Simulation summary

1. Al3Zr (space group I4/mmm, No. 139), tungsten atom occupying an aluminum lattice site, Al 4d site, D0_23 structure: PBEsol + defect scattering theory (remark: not checked against measurements) residual resistivity in the dilute limit (averaged over directions) 70.3 μΩ cm per at.%